Calculated properties

Calculations on a substitutional fluorine impurity at the oxygen site in α-quartz silicon dioxide (P3221) (net magnetization 1 μB (q = 0), 0 μB (q = -1), metastable geometry for q = -1) with DD-r²SCAN (remark: one charge is never the lowest (negative U); such barriers missed their lab check, and real ones can be far lower) yield an Eb,n (classical, CC diagram, q = 0 before capture) of 0.13 eV and an electron capture barrier from Marcus theory (initial charge state 0) of 0.12 eV.

Calculations on a hafnium-site vacancy in zircon-type hafnium orthosilicate (net magnetization 1 μB (q = +1), 0 μB (q = 0)) with r²SCAN (remark: from an extrapolated curve; such barriers missed their lab check, and real ones can be far lower) yield a classical hole capture barrier at charge 0 from the configuration coordinate diagram of 0.09 eV and a Marcus barrier for hole capture in charge state 0 of 0.14 eV.

With DD-r²SCAN, we obtain for a substitutional zinc dopant in elemental silicon (net magnetization 1 μB (q = -1), 0 μB (q = -2)) (remark: the carrier changes its orbital on the way; this level is far from its measurements; from an extrapolated curve; such barriers missed their lab check, and real ones can be far lower) a classical hole capture barrier at charge -2 from the configuration coordinate diagram of 0.75 eV.

Calculations on a vacancy of Hf in monoclinic HfO2 (P21/c) (net spin 0 μB at charge 0 and 1 μB at charge -1) with HSE (remark: a lower electronic state was found; the carrier changes its orbital on the way; one vibration describes it poorly; the host also self-traps holes; such barriers missed their lab check, and real ones can be far lower) yield a classical hole capture barrier at charge -1 from the configuration coordinate diagram of 0.06 eV and a Marcus barrier for hole capture in charge state -1 of 0.11 eV.

Calculations on a substitutional arsenic impurity at the nitrogen site in beta-trisilicon tetranitride (at the N site with 3 Si neighbors (average distance 1.74 Å), spin moment 1 μB in the +1 charge state and 0 μB in the 0 charge state, with the +1 charge state in a metastable structure) with HSE (remark: one charge is never the lowest (negative U); such barriers missed their lab check, and real ones can be far lower) yield a classical hole capture barrier at charge 0 from the configuration coordinate diagram of 0.01 eV and a Marcus barrier for hole capture in charge state 0 of 0.02 eV.

With DD-r²SCAN, we obtain for a substitutional osmium impurity at the zirconium site in monoclinic zirconium oxide (P21/c) (net magnetization 2 μB (q = 0), 1 μB (q = -1)) (remark: such barriers missed their lab check, and real ones can be far lower) an Eb,n (classical, CC diagram, q = 0 before capture) of 0.46 eV and an electron capture barrier from Marcus theory (initial charge state 0) of 0.41 eV.

Calculations on a substitutional carbon impurity at the oxygen site in beta-gallia (C2/m) (at the O site with 3 Ga neighbors (average distance 1.91 Å), spin moment 0 μB in the +4 charge state and 1 μB in the +3 charge state, with the +4 charge state in a metastable structure) with HISS (remark: it has rearranged away from the named sites; one charge is never the lowest (negative U); an unsure charge correction; the host also self-traps holes; such barriers missed their lab check, and real ones can be far lower) yield a classical hole capture barrier at charge +3 from the configuration coordinate diagram of 0.23 eV and a Marcus barrier for hole capture in charge state +3 of 0.22 eV.

With r²SCAN, we obtain for a hydrogen–germanium defect pair (H_i–Ge_Ga) in gallium(III) nitride (net magnetization 1 μB (q = +1), 0 μB (q = 0), metastable geometry for q = 0) (remark: one charge is never the lowest (negative U); the pair isn't bound at some charges; such barriers missed their lab check, and real ones can be far lower) an Eb,n (classical, CC diagram, q = +1 before capture) of 0.03 eV, an electron capture barrier from Marcus theory (initial charge state +1) of 0.03 eV, a classical hole capture barrier at charge 0 from the configuration coordinate diagram of 0.50 eV and a Marcus barrier for hole capture in charge state 0 of 0.47 eV.

Calculations on a substitutional calcium impurity at the silicon site in 4H-carborundum (P63mc) (at a cubic (k) Si lattice site, total spin moment 1 μB in the -1 charge state and 0 μB in the -2 charge state) with HISS (remark: from an extrapolated curve; such barriers missed their lab check, and real ones can be far lower) yield a classical hole capture barrier at charge -2 from the configuration coordinate diagram of 1.03 eV.

Calculations on a hydrogen–vacancy defect pair (H_i–V_Ga) in indium gallium zinc oxide (P2/m) (ordered cations, spin moment of 1 μB in the -1 charge state and 0 μB in the -2 charge state) with r²SCAN (remark: one charge is never the lowest (negative U); from an extrapolated curve; such barriers missed their lab check, and real ones can be far lower) yield a classical hole capture barrier at charge -2 from the configuration coordinate diagram of 0.05 eV.

Calculations on a cobalt interstitial defect in alpha-aluminium oxide (R-3c) (net magnetization 1 μB (q = 0), 0 μB (q = -1)) with HISS (remark: one charge is never the lowest (negative U); a lower electronic state was found; one vibration describes it poorly; such barriers missed their lab check, and real ones can be far lower) yield an Eb,n (classical, CC diagram, q = 0 before capture) of 0.40 eV and an electron capture barrier from Marcus theory (initial charge state 0) of 0.09 eV.

Calculations on a substitutional gold dopant in germanium (net magnetization 0 μB (q = +1), 1 μB (q = 0)) with DD-r²SCAN (remark: the spin is unsure; the carrier changes its orbital on the way; depends on the cell's size; such barriers missed their lab check, and real ones can be far lower) yield a classical hole capture barrier at charge 0 from the configuration coordinate diagram of 0.06 eV and a Marcus barrier for hole capture in charge state 0 of 0.02 eV.